Calculated properties

Crystal  Symmetry  Theory  Remark  Result
Hf4CS5  C2/m  DFT (r2SCAN)  -  elastic stiffness constant C11 194 GPa; elastic stiffness constant C12 35.4 GPa; elastic stiffness constant C13 29.4 GPa; elastic stiffness constant C22 223 GPa; elastic stiffness constant C23 50.8 GPa; elastic stiffness constant C33 154 GPa
Zn6AuPt  C2/m, no. 12  DFT (r2SCAN)  -  formation enthalpy -0.23 eV atom⁻¹
VCrAlC  P-3m1  DFT (r2SCAN)  With all its spins parallel, the crystal lies 120 meV per spin above this order in r2SCAN, which is far more than in the model. So its spins don't follow the model, and none of these values can be relied on  Curie–Weiss θ -64 K
InBa2SbS5  Cmc21, no. 36  r2SCAN+SOC  -  magnitude of the valence-band spin splitting 1 meV; spin splitting of the conduction band 0.00 meV